Calculated properties

formula & symmetry & case & theory & remark & result \\
\hline
Ir$_{4}$RhAl$_{5}$ & P4/mmm, tetragonal & - & PET-OMat-S (machine-learned potential) & - & bulk modulus 220 GPa \\
t-hafnium(IV) oxide & - & Re-on-Hf substitution, 1 in 16 & r2SCAN+rVV10 & - & substitution energy 8.5 eV \\
ScAgSe$_{2}$ & P2$_{1}$2$_{1}$2$_{1}$, orthorhombic & (001) surface plane, 13.1 Å film & PET-OMat-S+D3(BJ) (machine-learned potential) & - & surface energy 0.7 J/m2 \\
RhPd$_{2}$In$_{6}$ & P$\bar{3}$m1, trigonal & - & PBEsol & - & lowest optical phonon at the zone centre (negative if imaginary) 41.56 cm⁻¹ \\
Li$_{2}$RuBr$_{6}$ & P$\bar{3}$1m, trigonal & - & OFR2 & doubtful: it includes the strain energy of another functional's geometry & formation energy -1.1 eV/atom \\
Ga$_{4}$Al$_{2}$AsSb$_{5}$ & C2, monoclinic & (100) surface plane, 6.4 Å film & LDA & - & ionization energy 4.9 eV \\
SrMn$_{2}$F$_{6}$ & C2/m, monoclinic & - & r2SCAN & not the ground state & mean electron effective mass 0.58 m_e \\
Mg$_{3}$Au$_{2}$Zn$_{4}$ & C2/m, monoclinic & (010) surface plane, 6.4 Å film & PBEsol & - & surface energy 1.1 J/m2 \\
Fe$_{5}$Ir & P4/mmm, tetragonal & (110) surface plane, 7.9 Å film & SevenNet-l3i5 (machine-learned potential) & - & surface energy 1.8 J/m2 \\
SrRu$_{2}$O$_{6}$ & P$\bar{3}$1m, trigonal & Re-on-Ru substitution, 1 in 6 & PBEsol & - & net spin moment of the cell 0.996 μB; largest spin moment on one atom 0.868 μB \\
InGa$_{5}$PSb$_{5}$ & P3m1, trigonal & Si-on-Ga substitution (site 1 of 5), 1 in 20 & r2SCAN+D3(BJ) & doubtful: it includes the strain energy of another functional's geometry & substitution energy 1.3 eV \\
TaPtSSe$_{3}$ & P3m1, trigonal & - & OFR2 & - & density of states within about 0.4 eV of the Fermi level 0.326 states/eV per atom \\
Y$_{4}$ScS$_{4}$ & I4/m, tetragonal & (100) surface plane, 8.4 Å film & HISS & - & density of states within about 0.2 eV of the Fermi level 0.479 states/eV per atom \\
SiBiTe3 & P-31m & - & LDA & - & hole mass (harmonic mean over directions) 0.209 m_e; shear modulus (Hill average) 14.53 GPa; Young's modulus (Hill average) 36.97 GPa; elastic constant C11 63.28 GPa; elastic constant C12 21.74 GPa; elastic constant C13 15.47 GPa \\
ordered CdS$_{0.8}$Se$_{0.2}$ & Cm, monoclinic & neutral Se on the S site (site 2 of 4), 30-atom cell, from the pure elements & MACE-MPA-0 (machine-learned potential) & - & formation energy 0.0 eV \\
Mg$_{3}$Gd$_{2}$Ni$_{2}$ & Cmmm, orthorhombic & - & PBEsol & - & lowest optical phonon at the zone centre (negative if imaginary) 65.27 cm⁻¹ \\
NaRhS$_{2}$ & P$\bar{3}$m1, trigonal & (11$\bar{2}$0) surface plane, 7.2 Å film & PBEsol & - & ionization energy 4.6 eV \\
Hf$_{2}$Ni$_{3}$ & Cmce, orthorhombic & - & PBEsol & - & density of states within about 0.4 eV of the Fermi level 0.915 states/eV per atom \\
MgV$_{2}$Ga$_{4}$ & I4/mmm, tetragonal & Mo-on-vanadium substitution, 1 in 8 & r2SCAN & doubtful: the cells may be in different spin or electronic states, so their differences needn't come from the stated change & lattice constant a 6.484 Å; lattice constant c 5.293 Å; mean distance from the doped site to its 10 nearest neighbours 2.691 Å; change in volume per atom 3.263 % \\
PdNb$_{2}$Te$_{4}$Se$_{2}$ & Cm, monoclinic & - & HSE06 & - & density of states within about 0.4 eV of the Fermi level 0.194 states/eV per atom \\
Hf$_{2}$ZrSe$_{6}$ & C2/m, monoclinic & isolated sheet, 1 layer & HSE06@PBE & - & theoretical band gap 1.4 eV \\
Rb$_{6}$HgS$_{4}$ & P6$_{3}$mc, hexagonal & Br-on-S substitution (8-fold site), 1 in 16 & HSE06 & doubtful & net spin moment of the cell 0.999 μB \\
SrCaMg4O6 & C2/m & - & SevenNet-l3i5 (machine-learned potential) & - & bulk modulus 112 GPa \\
ZrNi5Al4 & P4/mmm & (110) surface, 4.1 Å film & r2SCAN & doubtful & density of states within about 0.2 eV of the Fermi level 0.578 states/eV per atom \\